Computed values

According to harmonic transition-state theory on RPBE//rev-vdW-DF2, the reaction BOC(CH3)(CHC(CH3)(O))* → acac* + B* on Ru(10-15) (acac: acetylacetonate) has a log10 of the forward rate constant in s⁻¹ (200 °C) of 4.4, a log10 of the forward rate constant in s⁻¹ (300 °C) of 5.9, a log10 of the forward rate constant in s⁻¹ (400 °C) of 7.0 and a log10 of the backward rate constant in s⁻¹ (300 °C, per site at unit coverages) of 5.5.